cleavage of one Al–N(CH3)2 bond in adsorbed Al(N(CH3)2)3 to give Al(N(CH3)2)2* + N(CH3)2* on the Al-terminated RuAl(100) slab precovered by 11.2 F atoms per nm², 1.61 nm² surface supercell
functional: optB88-vdW//rev-vdW-DF2
remark: the same calculation in rev-vdW-DF2 missed its lab check on clean surfaces' barriers; the barrier may be too high, as the path starts above the reactants' lowest state; the layer rearranges into a higher form than its reference, and a lower one may exist; the search may have missed a lower arrangement of the layer; it binds differently on the clean surface
ΔΔE_TS (covered − clean, each vs. gas phase): 0.05 eV

Cu (Fm-3m), cleavage through a sheet of Ga on Cu sites in the (100) plane, 3.92 Ga per nm² or 1 per 4 primitive cells of the plane, neutral cell, cut between atomic planes 1.79 Å apart, with Ga in the crystal before cleaving
functional: r2SCAN meta-GGA
Bader charge on Ga: 0.28 e
closest Ga-Cu contact: 2.527 Å

gaseous RhFCl, name: chlorofluororhodium
functional: G0W0@ωB97X-D3(BJ)//ωB97X-D3(BJ)
remark: not checked against measurements
ionization energy of occupied level 1, counted from the highest, degenerate levels grouped: 10.6 eV
ionization energy of occupied level 2, counted from the highest, degenerate levels grouped: 11.0 eV
ionization energy of occupied level 3, counted from the highest, degenerate levels grouped: 11.4 eV
ionization energy of occupied level 4, counted from the highest, degenerate levels grouped: 12.1 eV
ionization energy of occupied level 5, counted from the highest, degenerate levels grouped: 12.3 eV
ionization energy of occupied level 6, counted from the highest, degenerate levels grouped: 13.1 eV

the reaction SiHCl3* → SiHCl2* + Cl* on Ru/Si-terminated CsCl-type RuSi(110) precovered with 14.4 Si per nm², 0.97 nm² cell
functional: rev-vdW-DF2
remark: this method missed its lab check on clean surfaces' barriers; the surface itself rearranges; it binds differently on the clean surface; the clean surface's value is doubtful
ΔΔE_TS (covered − clean, each vs. gas phase): 0.10 eV

bare anatase TiO2(101), reaction Zr(NMe2)4 → Zr(NMe2)3* + NMe2* (dissociative adsorption), 1.16 nm² cell
functional: HSE06-D3(BJ)//r2SCAN+rVV10
theoretical HOMO–LUMO gap of the thin slab before reaction (including surface states): 4.04 eV
top of the slab's occupied states referenced to vacuum before the step: -8.58 eV
vacuum-aligned lowest empty level of the slab before the surface reaction: -4.54 eV
theoretical electronic gap of the thin slab model with its surface states after reaction and before any product desorbs: 2.14 eV

the reaction CH2C(O)CCHC* + O* → CHC(O)CCHC* + OH* on Ir(100)
functional: RPBE//rev-vdW-DF2
remark: a lower path, on which other bonds change too, may exist
activation energy Ea (reference: reactants adsorbed separately): 0.96 eV

vanadium aluminum carbide (P6_3/mmc, #194), Cr diffusion by exchange with a vacancy, Al-site substitutional–vacancy pair, vacancy also on the Al site
functional: PBEsol on r2SCAN geometries
remark: not checked against measurements; activation energies built on it missed their lab check
Em in the (001) plane: 1.07 eV
E_saddle,max (solute hops) − E_min (solute–vacancy pair): 1.07 eV

amorphous SiOCN with 11% H (modelled as Si40O40N18C10H14), reaction Si-O + HCl → Si-Cl + H-O of one molecule with one Si-O bond, at one 1.6 Å bond picked as typical, with the attacked Si bonded to 4 O, and the leaving O to 2 Si at an angle of 142° to the bond
functional: PBE0-D3(BJ) on r2SCAN+rVV10 geometries
remark: barely checked against measurements; the glass is a bond-switching model; probably about 0.2 eV too low, to judge by coupled cluster on molecules; the attacked bond doesn't fully break
ETS (vs. free gas + empty glass): 1.57 eV
activation energy relative to the molecule's lowest-energy state next to the bond: 1.80 eV

an O vacancy near the interface of orthorhombic HfO2(100) on amorphous SiO2, 0.3 Å into the orthorhombic HfO2 from interface 1, at a site bonded to 2 Hf + 1 Si
functional: HISS
remark: one site in one model; the same calculation in HSE06 missed its lab check
effective correlation energy U_eff at charge state -1: 0.14 eV

non-crystalline In-Zn oxide of metal composition In:Zn = 1:5, O atom (bonded to 1 In and 3 Zn at 1.95 to 2.05 Å), sample 6, generated by quenching, no defect introduced
functional: r2SCAN meta-GGA
remark: such values missed their lab check; a learned potential made the glass
¹⁷O quadrupolar coupling constant C_Q: -3.51 MHz
ηQ: 0.50

bare Mo(110), O atom (bonded to C and Si) of intact adsorbed SiPh(OMe)3, coverage 0.65 per nm²
functional: PBEsol ΔSCF on r2SCAN+rVV10 geometries
remark: not checked against measurements; the hole is probably overscreened in this small cell; a charge-transfer final state, so the main line may lie higher
core-level O 1s binding-energy shift (relative to O bonded to C and Si in gaseous SiPh(OMe)3, after adding the adsorbate-free surface's work function): 0.01 eV

polar orthorhombic (Pca21) ZrO2 with Ga on 3.12% of the cation sites and V on 3.12% of the cation sites, stress-free, one quasi-random Zr30GaVO64 cell, single domain, axis 1 the long one and 3 along the polarization as counted from fluorite
functional: r2SCAN+rVV10
remark: not checked against measurements
piezoelectric strain coefficient d33: -2.5 pm/V
piezoelectric strain coefficient d31: -5.9 pm/V
piezoelectric strain coefficient d32: -3.2 pm/V
piezoelectric strain coefficient d15: -6.3 pm/V
piezoelectric strain coefficient d24: 10.8 pm/V
thin-film piezoelectric coefficient d33,f along c, substrate-clamped: -5.05 pm/V